ZnScCrO4 (Imma, #74)
functional: r2SCAN+U shifted to the HSE06 gap
refractive index na at 589 nm: 2.05
refractive index along the b axis at 589 nm: 2.05
c-axis refractive index at 589 nm: 2.04

MgCoRhGa (F-43m)
functional: r2SCAN
color coordinate L*: 83
CIELAB a*: -1
b* coordinate in CIELAB colour space: 8
CIE 1976 a,b chroma: 8

Cs2KVF6 (R-3m, #166)
functional: r2SCAN+U
average Bader volume per Cs atom: 33.7 Å^3
average Bader volume per K atom: 17.9 Å^3
average Bader volume per V atom: 7.7 Å^3
average Bader volume per F atom: 15.3 Å^3

Sc3Zn3O (Fd-3m, #227)
functional: r2SCAN
orbital-resolved DOS at EF for Sc 3d (eV⁻¹ per Sc atom): 0.99
orbital-resolved DOS at EF for Zn 3d (eV⁻¹ per Zn atom): 0.013
orbital-resolved DOS at EF for O 2p (eV⁻¹ per O atom): 0.014

Ca2YSnO (P4/mmm)
functional: r2SCAN
number of 4d electrons per yttrium atom in filled states: 2.2
centroid of the occupied Y 4d PDOS (EF = 0): -2.77 eV
number of 5s electrons per tin atom in filled states: 1.5
centroid of the occupied Sn 5s PDOS (EF = 0): -8.12 eV
number of 5p electrons per tin atom in filled states: 3.9
centroid of the occupied Sn 5p PDOS (EF = 0): -2.70 eV

Zr3SnN2 (P63/mmc, #194)
functional: HSE06
computed electronic band gap Eg with SOC included: 0.00 eV

Li3Ba2US6 (C2/m)
functional: r2SCAN+rVV10 shifted to the HSE06 gap
photon energy at which the direct absorption coefficient reaches 1 μm⁻¹: 3.41 eV
computed energy difference ΔE (absorption onset minus band gap): 0.59 eV
photon energy at which the direct absorption coefficient reaches 10 μm⁻¹: 3.67 eV
direct contribution to the absorption coefficient at 589 nm: 0.00 per μm
theoretical maximum power conversion efficiency of a 0.5 μm thick solar cell from direct absorption: 2.6 %

Hf3Zr3Sn2 (Pmmm)
functional: r2SCAN
Vzz at the Sn nucleus: -1.17 ×10²¹ V/m²
quadrupole asymmetry parameter for tin: 0.93